Computed values

* orthorhombic CuNi6Fe5 (Cmmm, #65): r2SCAN ω_p 5.88 eV, RMS Fermi velocity 5.04 ×10⁵ m/s, ρλ 10.4 ×10⁻¹⁶ Ω m², lowest Drude plasma frequency 5.78 eV, ħω_p (max) 5.98 eV, product of resistivity and electron mean free path along the most favourable axis 8.91 ×10⁻¹⁶ Ω m²
* rhombohedral Zn6Ir2Mg (R-3m, #166): r2SCAN ω_p 3.66 eV, RMS Fermi velocity 5.17 ×10⁵ m/s, ρλ 20.9 ×10⁻¹⁶ Ω m², lowest Drude plasma frequency 2.85 eV, ħω_p (max) 4.01 eV, product of resistivity and electron mean free path along the most favourable axis 18.7 ×10⁻¹⁶ Ω m²
* tetragonal GaAu2LaSi (P4/nmm, #129): r2SCAN ω_p 5.08 eV, RMS Fermi velocity 7.33 ×10⁵ m/s, ρλ 15.2 ×10⁻¹⁶ Ω m², lowest Drude plasma frequency 4.49 eV, ħω_p (max) 5.35 eV, product of resistivity and electron mean free path along the most favourable axis 13.6 ×10⁻¹⁶ Ω m²
* HfTiNb (C2/m): r2SCAN ω_p 3.97 eV, RMS Fermi velocity 3.11 ×10⁵ m/s, ρλ 10.3 ×10⁻¹⁶ Ω m², lowest Drude plasma frequency 3.07 eV, ħω_p (max) 5.20 eV, product of resistivity and electron mean free path along the most favourable axis 6.08 ×10⁻¹⁶ Ω m²
* antiperovskite InLa3C: r2SCAN ω_p 2.01 eV, RMS Fermi velocity 2.89 ×10⁵ m/s, ρλ 38.6 ×10⁻¹⁶ Ω m²
* monoclinic Au6PtSc2 (C2/m, #12): r2SCAN ω_p 4.30 eV, RMS Fermi velocity 5.92 ×10⁵ m/s, ρλ 16.9 ×10⁻¹⁶ Ω m², lowest Drude plasma frequency 3.97 eV, ħω_p (max) 4.72 eV, product of resistivity and electron mean free path along the most favourable axis 14.6 ×10⁻¹⁶ Ω m²
* orthorhombic RhTa5 (Cmmm, #65): r2SCAN ω_p 5.08 eV, RMS Fermi velocity 5.12 ×10⁵ m/s, ρλ 10.7 ×10⁻¹⁶ Ω m², lowest Drude plasma frequency 3.91 eV, ħω_p (max) 5.90 eV, product of resistivity and electron mean free path along the most favourable axis 8.00 ×10⁻¹⁶ Ω m²
* hexagonal Co3LaGe2 (P6_3/mmc, #194): r2SCAN ω_p 2.88 eV, RMS Fermi velocity 2.26 ×10⁵ m/s, ρλ 17.3 ×10⁻¹⁶ Ω m², lowest Drude plasma frequency 1.95 eV, ħω_p (max) 3.25 eV, product of resistivity and electron mean free path along the most favourable axis 13.6 ×10⁻¹⁶ Ω m²
* tetragonal YB2C2 (I4/mcm, #140): r2SCAN ω_p 5.50 eV, RMS Fermi velocity 8.35 ×10⁵ m/s, ρλ 14.5 ×10⁻¹⁶ Ω m², lowest Drude plasma frequency 5.38 eV, ħω_p (max) 5.55 eV, product of resistivity and electron mean free path along the most favourable axis 14.3 ×10⁻¹⁶ Ω m²
* orthorhombic La3SbP (Pnma, #62): r2SCAN+rVV10 ω_p 1.54 eV, RMS Fermi velocity 2.35 ×10⁵ m/s, ρλ 52.8 ×10⁻¹⁶ Ω m², lowest Drude plasma frequency 1.07 eV, ħω_p (max) 1.83 eV, product of resistivity and electron mean free path along the most favourable axis 38.6 ×10⁻¹⁶ Ω m²
* Fe3Si (Pm-3n): r2SCAN ω_p 4.87 eV, RMS Fermi velocity 5.21 ×10⁵ m/s, ρλ 12.2 ×10⁻¹⁶ Ω m², transport spin polarization 64 %
* tetragonal Bi4AgPt3Ba2 (P-4m2, #115): r2SCAN+rVV10 ω_p 3.60 eV, RMS Fermi velocity 5.50 ×10⁵ m/s, ρλ 22.9 ×10⁻¹⁶ Ω m², lowest Drude plasma frequency 2.48 eV, ħω_p (max) 4.05 eV, product of resistivity and electron mean free path along the most favourable axis 18.7 ×10⁻¹⁶ Ω m²